First-principles data

| compound | space group | case | method | result |
|---|---|---|---|---|
| GaSb (gallium antimonide) | F-43m | under a constant hydrostatic tension of 2 GPa, in shear on (111) along [11-2], other stresses relaxed, stress and strain counted from the hydrostatic state | DFT-PBEsol | true shear stress τ at γ = 21% 3.28 GPa; true shear stress τ at γ = 24.5% 3.37 GPa; true shear stress τ at γ = 28% 3.41 GPa; true shear stress τ at γ = 31.5% 3.36 GPa; true shear stress τ at γ = 35% 3.27 GPa |
| W$_{5}$Si$_{3}$ (pentatungsten trisilicide) | I4/mcm | W5Si3-type structure, in shear on (010) along [001], other stresses relaxed | DFT-PBEsol | true shear stress τ at γ = 21% 17.3 GPa; true shear stress τ at γ = 22.5% 17.4 GPa; true shear stress τ at γ = 24.5% 17.3 GPa; true shear stress τ at γ = 28% 16.9 GPa |